Computed values

Task: estimate the r²SCAN on HSE06 geometries result for In on Si's site next to interstitial Fe in diamond cubic Si (space group Fd-3m) (charge +1, spin 2, about Cs symmetry, nucleus: Si with 4 Si at 2.36 to 2.41 Å and 1 Fe at 2.83 Å, 2.83 Å from the atom with the most spin) (remark: the isotropic part lacks core polarization).
Answer: ²⁹Si isotropic hyperfine coupling constant -3.27 MHz and anisotropic HF interaction constant b for ²⁹Si (defined by A∥ = a + 2b) 0.02 MHz

Q: What does r²SCAN on HSE06 geometries give for interstitial Si in beta-Si3N4 (space group P63/m) (charge -1, spin 1/2, about Cs symmetry, nucleus: Si with 1 N at 2.08 Å and 1 Si at 2.28 Å, part of the defect and with the most spin) (remark: the isotropic part lacks core polarization)?
A: The ²⁹Si isotropic hyperfine coupling constant is -34.3 MHz and the anisotropic HF interaction constant b for ²⁹Si (defined by A∥ = a + 2b) is -82.6 MHz.

Task: estimate the PBEsol on HSE06 geometries result for a fluorine-on-carbon substitution complexed with nitrogen at an interstitial site in 4H-carborundum (4H polytype, charge +1, spin 1/2, on the hexagonal site of C, about Cs symmetry, nucleus: Si with 4 C at 1.88 to 1.90 Å, 3.02 Å from the atom with the most spin, mean of 2 alike) (remark: a lower, rearranged state exists; the isotropic part lacks core polarization).
Answer: ²⁹Si isotropic hyperfine coupling constant -1.79 MHz and anisotropic HF interaction constant b for ²⁹Si (defined by A∥ = a + 2b) -0.61 MHz

Task: estimate the HSE06 result for a silicon-site vacancy complexed with hydrogen at an interstitial site in quartz (silicon(IV) oxide) (space group P3₂21, #154) (charge +1, spin 1, about C1 symmetry, nucleus: Si with 4 O at 1.58 to 1.69 Å, 3.9 Å from the atom with the most spin) (remark: the isotropic part lacks core polarization).
Answer: ²⁹Si isotropic hyperfine coupling constant -0.01 MHz and anisotropic HF interaction constant b for ²⁹Si (defined by A∥ = a + 2b) -0.31 MHz

Task: estimate the DD-PBE0 on HSE06 geometries result for an aluminum-on-silicon substitution in sinoite (disilicon dinitride oxide) (charge +1, spin 1, about C1 symmetry, nucleus: Si with 1 O at 1.60 Å and 3 N at 1.70 to 1.77 Å, 1.77 Å from the atom with the most spin) (remark: the isotropic part lacks core polarization).
Answer: ²⁹Si isotropic hyperfine coupling constant 14.1 MHz and anisotropic HF interaction constant b for ²⁹Si (defined by A∥ = a + 2b) 0.27 MHz